DFT results

PdNi6Cu2Sn3 (#164) (-1.5% (0001) biaxial strain) was studied in DFT-PBE, where its N(E) within ~0.4 eV of EF equals 0.551 states/eV per atom.
Within AM05, pyrite-type RhTe2 is found to have a N(E) within ~0.4 eV of EF of 0.642 states/eV per atom.
Ti3C2Si (#194) was studied in DFT-PBE, where its N(E) within ~0.4 eV of EF equals 0.303 states/eV per atom.
Within DFT-PBEsol, HfTi2V3N6 (C2/m) (+1% uniaxial strain along [001]) is found to have a N(E) within ~0.4 eV of EF of 0.552 states/eV per atom, a strain energy Es of 1.422 meV/atom and a uniaxial stress σ (positive in tension) of 5.001 GPa.
HfNi3 (R-3m) was studied in r2SCAN+rVV10, where its N(E) within ~0.4 eV of EF equals 0.251 states/eV per atom.
Within DFT-PBE, IrNi5Cu2Al8 (Cmmm) (+1.2% uniaxial strain along [100]) is found to have a N(E) within ~0.4 eV of EF of 0.365 states/eV per atom.
Within GFN1-xTB (tight binding), ZrPt3S6Se2 (P3m1) (remark: doubtful: it relaxed to a cell whose proportions differ from the given one's by over 8%) is found to have a N(E) within ~0.4 eV of EF of 0.407 states/eV per atom.
Within DFT-PBEsol, HfW3C2 (#194) (-2% (0001) biaxial strain) is found to have a N(E) within ~0.4 eV of EF of 0.679 states/eV per atom, a strain energy Es of 14.31 meV/atom and a direction-averaged in-plane stress σip (positive for tension) of -9.189 GPa.